DFT results

We ran DFT (r2SCAN) on Li8Ti16B40H2Cl (R-3m) and found that its bulk elastic modulus is 155 GPa.
In experiments on SiC (F-43m), the bulk modulus is 225 GPa (β (3C), 298 K, from elastic constants). When β-SiC is calculated with DFT (r2SCAN), the bulk elastic modulus is 227 GPa.
When cubic YCu3O4 (Pm-3n) is calculated with DFT (r2SCAN), the bulk elastic modulus is 178 GPa.
When B2 ScIr (Pm-3m) is calculated with DFT (r2SCAN), the bulk elastic modulus is 181 GPa.
We ran r2SCAN+rVV10 on tetragonal PbBiScO6 (P4_2nm) and found that its bulk elastic modulus is 165 GPa.
When rhombohedral Ti2TaAu3C2 (R-3m) is calculated with DFT (r2SCAN), the bulk elastic modulus is 182 GPa.
We ran DFT (r2SCAN) on orthorhombic Ga8Al7PbAs16 (Fmm2) and found that its bulk elastic modulus is 70 GPa.
When monoclinic Ca2Ge3O8 (C2/m) is calculated with DFT (r2SCAN), the bulk elastic modulus is 148 GPa.
We ran DFT (r2SCAN) on tetragonal Y3C4 (P4/mnc) and found that its bulk elastic modulus is 120 GPa.
We ran DFT (r2SCAN) on monoclinic Li7Ta11N16 (P2/m) and found that its bulk elastic modulus is 224 GPa.
We ran DFT (r2SCAN) on triclinic Y7TcSi8O28 (P1) and found that its bulk elastic modulus is 115 GPa.
When Ba2LaReO6 (P21) is calculated with DFT (r2SCAN), the bulk elastic modulus is 113 GPa.